{"formula": "Si:Hf₀.₅Zr₀.₅O₂ in the antipolar Pbca phase, 6.25 cation% Si", "case": "in-plane lattice fixed to the polar phase's (111) plane at +2% biaxial strain, most stable orientation of this phase, one Hf₁₅Zr₁₅Si₂O₆₄ special quasirandom structure", "xc": "GGA-PBEsol", "remark": "not checked against measurements", "relative energy ΔE (vs. monoclinic film) [meV per formula unit]": 49.3}